Calculated properties

We ran DFT (r2SCAN) on P at an interstitial site (P_i) in Zr2BN [Cmcm] and found that its Δμ_tot of the cell upon incorporation of a single P atom is 0.00 μB.

When Cu2NiSnO4 [P2/m] is calculated with DFT (r2SCAN), the theoretical density is 6.32 g/cm³, the ΔE vs. competing phases is 22 meV/atom and the cohesive energy per atom is 4.55 eV atom⁻¹.

When G-Pr2Si2O7 is calculated with hybrid DFT (HSE06), the theoretical density is 4.80 g/cm³ and the ΔE vs. competing phases is -38 meV/atom. As measured, it has a density of 4.9 g/cm³ (type G (pseudo-orthorhombic, P21/n), powder, X-ray density).

We ran r²SCAN+U on Ca2AgMn2V3O12 [I4_1/acd] and found that its compression modulus is 104 GPa.

When Cs2AgNdBr6 [Fm-3m] is calculated with HSEsol, the theoretical density is 4.58 g/cm³ and the ΔE vs. competing phases is 18 meV/atom.

When MgZn2As2 [P-3m1] is calculated with hybrid DFT (HSE06), the calculated Eg^dir is 1.57 eV and the calculated band gap in the presence of spin-orbit coupling is 0.58 eV.

When BaMnF4 [Cmc2_1] is calculated with r²SCAN+U, the maximum local magnetic moment is 4.20 μB, the volume magnetization μ0M is 0.00 T and the FM stabilisation energy against the most favourable competing order is -15 meV per magnetic atom. In experiments on it, the ordered moment is 4.8 μB (for Mn, neutron diffraction).

When ZnWN2 [P6_3/mmc] is calculated with the study of doping limits (r²SCAN, against HSE06's band edges), the n-type Fermi-level limit below EC is 1.20 eV, the p-type doping limit above the VBM is -1.06 eV and the larger of the doping-limit offsets EC − E_lim(n) and E_lim(p) − EV is 1.20 eV.